Simulation summary

At the LAK on r2SCAN geometries level, an O atom (bonded to 1 In and 2 Ga; to 2 In and 2 Ga without the defect; 1.81 Å from the defect) at interstitial H (charge +1; as a hydroxyl; nearest metals Ga at 2.5 Å, Ga at 2.5 Å, In at 2.7 Å, In at 2.7 Å and In at 3.0 Å) in a-InGaZnO4 (cooling rate 3 K/ps) (remark: such values missed their lab check; a learned potential made the glass) shows a NQCC C_Q for ¹⁷O of 3.34 MHz.
According to r2SCAN+rVV10, an Al atom (bonded to 3 Cl, and to Ir of the surface) of intact adsorbed AlCl3 on adsorbate-free Ir(111) (adsorption density 0.98 nm⁻²) has a minimum bond distance r_min(Al–Cl) of 2.10 angstrom, a longest Al–Cl bond of 2.25 angstrom, an adsorbate–surface Al–Ir bond length of 2.43 angstrom and a height above the topmost non-hydrogen atom of the adsorbate-free surface of 2.3 angstrom.
At the rev-vdW-DF2 level, MoF3(ads) on Mo5Si3(110) with Si termination (remark: this method missed its lab check) shows an adsorption energy (negative values indicate binding) of -3.40 eV and a formation energy with Mo(s), HF(g) and H2(g) as reference states of -1.89 eV.
According to ωB97M-V//ωB97X-D3(BJ), the gas-phase reaction Si(CH3)2(N(CH3)2)2 + cyclo[OSiH2OSiH2] → Si(CH3)2(N(CH3)2)(OSiH2OSiH2N(CH3)2) (second reactant: a molecular model of a siloxane ring of two Si; surface modeled: silica) (remark: not checked against measurements) has a ΔH‡ (298 K, singlet path, vs. separated reactants) of 2.4 kJ mol⁻¹.
According to ωB97M-V/SMD//B3LYP-D4, aqueous Si-Ge scission with HF as the etching species (SiH2F-GeH3 cluster for SiGe) (3 extra explicit H2O, [etchant] = 1 M, associative pathway) (remark: this method missed its lab check; the change with temperature is unreliable; ωB97M-V's barriers for Ge and SiGe are far above those from measured etch rates) has a maximum Gibbs energy rise from the reactants or any minimum to a later transition state at 80 °C of 78.7 kJ mol⁻¹ and a log₁₀(k_TST/s⁻¹) per bond (80 °C, [etchant] = 1 M) of 1.2.
At the optB88-vdW//r2SCAN+rVV10 level, MoCl5 adsorbed on a full inhibitor layer of tris(dimethylamino)(methyl)silane (bound by SiMe(NMe2)3 → SiC5H15N2* + C2H6N*; 1.3 per nm²) on clean molybdenum (110) surface (in-plane cell area 1.54 nm²) (remark: not checked against measurements; the adsorbed precursor is ionized, so this holds only at about one per cell) shows a molecular adsorption energy (negative if bound) of -2.11 eV.
At the r2SCAN meta-GGA level, a Ru atom occupying a Zr lattice site in tetragonal zirconium oxide (remark: the spin is unsure) shows a Ru local moment for q = +2 (PAW sphere) of 1.28 μ_B, a Ru local moment for q = +1 (PAW sphere) of 2.16 μ_B and a Ru local moment for q = -1 (PAW sphere) of 0.85 μ_B.
According to transition-state theory on ωB97M-V//r2SCAN+rVV10, methanethiol adsorbed on non-crystalline HfO2 with 6.7 surface OH groups per square nanometer (cell footprint 1.19 nm², gas pressure set to 10 Pa) (remark: not checked against measurements; one patch of a glass that a learned potential made) has a log10 of the equilibrium fractional coverage by the intact molecule at 250 °C, ignoring reactions of -4.4.